Computed values

scalar-relativistic r²SCAN run on fluorine–thallium neutral-atom pair in isolation, pair potential normalized to the Coulomb repulsion of the bare nuclei, lowest electronic state obtained (remark: not checked against measurements; lacks spin-orbit coupling, which matters here) finished: screening function (0.9 Å apart) = 0.0117, screening function (1 Å apart) = 0.00818, screening function (1.1 Å apart) = 0.00558, screening function (1.2 Å apart) = 0.00363, screening function (1.3 Å apart) = 0.00216, screening function (1.4 Å apart) = 0.00112
scalar-relativistic r²SCAN run on sodium–rubidium neutral-atom pair in isolation, pair potential normalized to the Coulomb repulsion of the bare nuclei, lowest electronic state obtained (remark: not checked against measurements) finished: screening function (1.8 Å apart) = 0.00160, screening function (2 Å apart) = 0.000935, screening function (2.2 Å apart) = 0.000555, screening function (2.4 Å apart) = 0.000312, screening function (2.6 Å apart) = 0.000138, screening function (2.8 Å apart) = 3.36e-06
scalar-relativistic r²SCAN run on zirconium–lanthanum neutral-atom pair in isolation, pair potential normalized to the Coulomb repulsion of the bare nuclei, lowest electronic state obtained (remark: not checked against measurements) finished: screening function (0.8 Å apart) = 0.0153, screening function (0.9 Å apart) = 0.0109, screening function (1 Å apart) = 0.00799
scalar-relativistic r²SCAN run on aluminum–scandium neutral-atom pair in isolation, pair potential normalized to the Coulomb repulsion of the bare nuclei, lowest electronic state obtained (remark: not checked against measurements) finished: screening function (1 Å apart) = 0.0189, screening function (1.1 Å apart) = 0.0137, screening function (1.2 Å apart) = 0.00962, screening function (1.3 Å apart) = 0.00677, screening function (1.4 Å apart) = 0.00480, screening function (1.5 Å apart) = 0.00343